Calculated properties

Calculations on a Hf atom (in C8H25HfN4; bonded to 4 N, and to O and N of the surface) of reacted Hf(NMe2)4 (turned into C8H25HfN4 (with H from the slab, on N and O)) on aminated monoclinic HfO2(001) (bridging NH2: 3.8 nm⁻², bridging OH: 3.8 nm⁻²) (surface coverage 0.95 nm⁻²) with PBEsol ΔSCF on r2SCAN+rVV10 geometries (remark: its lab check passed, but had no case like this; the surface is metastable, as it has a lower form; other products may be lower; less sure for a transition metal in a compound) yield a hafnium 4f7/2 core-electron binding energy shift (ΔCEBE) from the same level in the substrate of -0.76 eV.